According to PBEsol, a NbMo2(10-10) slab [P-3m1] (7.8 Å thick film) has a work function of 4.03 eV.
At the v2-sregTM level, the (100) surface of Ca3Pt2Au [Cmmm] (7.4 Å film) shows a work function of 3.16 eV.
At the r²SCAN level, neutral Si_C (site 1 of 2) in Si6C [R3m] (42-atom supercell) shows a mean outward shift of the defect site's first shell of neighbours of 0.289 Å and a largest shift of a host atom of 0.329 Å.
According to HISS, a V2Ni13(100) slab [P-1] (8.5 Å thick film) (remark: doubtful: it includes the strain energy of another functional's geometry) has a surface energy of 2.49 J/m2.
According to vdW-DF-cx, perovskite KVF3 [Pm-3m] (remark: not the ground state) has a largest spin moment on one atom of 2.679 μB.
At the HSE06 level, ordered Cd0.6Zn0.4Te0.8Se0.2 [Cm] shows a density of 5.606 g/cm³, a mean distance to the nearest neighbour of 2.670 Å, a lattice constant a of 14.73 Å, a lattice constant b of 4.449 Å, a lattice constant c of 10.97 Å and a β of the conventional cell of 119.4 °.
According to LDA, Mg_Sn in stannite-type Cu2HgSnSe4 (on 1 of 4 sublattice sites) has a computed gap between filled and empty levels of 0.000 eV.
At the r²SCAN level, the (11-20) surface of NaInSe2 [R-3m] (7.9 Å film) shows an electron affinity of 3.35 eV.
At the TM level, ordered Rb2Se0.5Te0.5 [R-3m] (remark: doubtful) shows a hole mass (harmonic mean over directions) of 2.599 m_e.
At the MS-B86bl level, Ag_Ir in face-centered cubic Ir (doped with 6.25% silver) shows a density of states within about 0.4 eV of the Fermi level of 0.904 states/eV per atom.
According to PBEsol, KAgF6 [R-3m] has a computed smallest direct gap of 1.441 eV.
According to HISS, a CsCrSe2(11-20) slab [R-3m] (7.7 Å thick film) has a computed band gap of 1.43 eV.
At the mBEEF level, CaLa2ZrO6 [P21/c] shows a computed widest gap near the Fermi level of 4.728 eV and a computed gap between filled and empty levels of 4.728 eV.
At the r²SCAN level, neutral Sr_i in ordered Ba0.75Sr0.25Au [Im-3m] (32-atom supercell) shows a density of states within about 0.4 eV of the Fermi level of 0.690 states/eV per atom.
According to HSE06, a neutral Pt vacancy (site 1 of 3) in Pt5Ag3 [Cm] (32-atom cell, Pt-rich) (remark: doubtful: it includes the strain energy of another functional's geometry) has a formation energy of 1.28 eV.
According to PBEsol, neutral V_Pt in NbPtPd4 [Cmmm] (36-atom supercell, referenced to the pure elements) has a formation energy of 2.01 eV.
At the PBEsol level, the (10-10) surface of NaAcPo2 [R-3m] (8.3 Å film) shows an electron affinity of 3.26 eV.
According to MACE-MPA-0 (machine-learned potential), In2Ga4PSb5 [P3m1] has an elastic constant C44 of 20.84 GPa, a Poisson's ratio (Hill average) of 0.292 and a Vickers hardness (empirical estimate) of 3.507 GPa.
At the HLE16 level, a neutral Os vacancy in OsSbTe [P21/c] (36-atom cell) shows a computed gap between filled and empty levels of 0.000 eV.
At the r²SCAN level, SrAu4CuGa2 [R-3m] shows a computed band gap of 0.00 eV.
At the HSE06 level, neutral V_Hf (3-fold site) in Hf2Ti6C5 [Cm] (26-atom supercell, referenced to the pure elements) (remark: doubtful: it includes the strain energy of another functional's geometry) shows a formation energy of 4.45 eV.
At the r²SCAN level, neutral Al_Pt (12-fold site) in Pt2PdAl [Fmmm] (32-atom supercell) shows a density of states within about 0.4 eV of the Fermi level of 0.442 states/eV per atom.
At the HSE06 level, Sc_In in La6In2CO [Fm-3m] (on 1 of 8 sublattice sites) shows a density of states within about 0.4 eV of the Fermi level of 0.514 states/eV per atom.
At the OFR2 level, neutral V_O (site 2 of 3) in NbTi3O8 [Immm] (36-atom supercell, referenced to the pure elements) (remark: doubtful: it includes the strain energy of another functional's geometry) shows a formation energy of 5.64 eV.